The band of the Si-O stretch of OH bonded to Si (mixed with the motion of the slab's own bonds; bend of OH bonded to Si; the higher in wavenumber of 2 such; 4 modes per cell) at the reacting site after the step O-H* + MoCl5 → O-MoCl4* + HCl on α-cristobalite SiO2(101) with a single-silanol density of 4.9 nm⁻² (1.6 nm² cell) was studied in r²SCAN+rVV10 (remark: not checked against measurements; the product may have lower forms), where its infrared intensity per cell for polarization perpendicular to the surface equals 330 km/mol.

Within r²SCAN+rVV10, the band of the bend of CH bonded to two C and two Ta (mixed with the skeletal bend at CH bonded to two C and two Ta; the 8th highest in wavenumber of 9 such; one mode per cell) at the reacting site after the step RuCp2 → Ru(C5H5)* + C5H5* on bare tantalum (110) substrate (1.2 nm² cell) (remark: not checked against measurements; the product may have lower forms) is found to have an infrared intensity per cell for polarization perpendicular to the surface of 0.7 km/mol.

The band of the skeletal bend at CH bonded to two C and Ru (mixed with the bend of CH bonded to two C and Ru; skeletal bend at Ru bonded to 10 C; the higher in wavenumber of 2 such; one mode per cell) at the reacting site after the step RuCp2 → C10H9Ru* + H* (RuCp2 dissociates at a C-H bond of a ring) on Ir(111), with a quarter layer of O in fcc hollows (2×2) (1.0 nm² cell) was studied in r²SCAN+rVV10 (remark: not checked against measurements; the product may have lower forms), where its infrared intensity per cell for polarization perpendicular to the surface equals 0.0 km/mol.

Within rev-vdW-DF2, the band of the bend of SiH bonded to two Ge and Si (the higher in wavenumber of 2 such; one mode per cell) at the reacting site after the step BH3(g) → BH2* + H* (at the two atoms of one dimer (bare Si and bare Si)) on clean 2×1-reconstructed Si0.25Ge0.75(001) surface (2.5 nm² cell) (remark: not checked against measurements; the product may have lower forms) is found to have an infrared intensity per cell for polarization perpendicular to the surface of 0.0 km/mol.

Within rev-vdW-DF2, the band of the symmetric N-H stretch of weakly hydrogen-bonded NH2 bonded to Si (3 modes per cell) at the reacting site before the step N-H* + SiPh(OMe)3 → N-SiPh(OMe)2* + MeOH on β-Si3N4(0001) with 6.0 NH2 and 6.0 NH per nm² (1.5 nm² cell) (remark: not checked against measurements) is found to have an infrared intensity per cell for polarization perpendicular to the surface of 0.0 km/mol.

The band of the bend of NH bonded to three Hf (the higher in wavenumber of 2 such; one mode per cell) at the reacting site after the step N-H* + HfCl4 → N-HfCl3* + HCl on aminated monoclinic HfO2(001) with 3.8 bridging NH2 and 3.8 bridging OH per nm² (1.1 nm² cell) was studied in rev-vdW-DF2 (remark: not checked against measurements; the product may have lower forms), where its infrared intensity per cell for polarization perpendicular to the surface equals 32 km/mol.

Within DFT-PBEsol, the band of the symmetric N-H stretch of NH2 bonded to Hf (2 modes per cell) at the reacting site before the step N-H* + N-Hf(NH2)3* → (N)2Hf(NH2)2* + NH3 (earlier: HfCl4 binds at N-H and loses Cl as HCl, then NH3 replaces the grafted group's Cl with NH2, releasing HCl (three times)) on NH2/H-terminated AlN(10-10) (one NH2 on each surface Al, one H on each surface N) (0.9 nm² cell) (remark: not checked against measurements; another conformer than in r2SCAN+rVV10) is found to have an infrared intensity per cell for polarization perpendicular to the surface of 4.2 km/mol.

Within r²SCAN+rVV10, the band of the Si-C stretch of CH bonded to two C and Si (mixed with the motion of the slab's own bonds; one mode per cell) at the reacting site after the step Si-H* + CoCp2 → Si-C5H5* + CoH(C5H5) on hydrogen-terminated silicon (100)-(2×1) with one hydrogen atom at each end of every dimer (1.2 nm² cell) (remark: not checked against measurements; the product may have lower forms; less sure, as it couples to atoms that were held) is found to have an infrared intensity per cell for polarization perpendicular to the surface of 8.2 km/mol.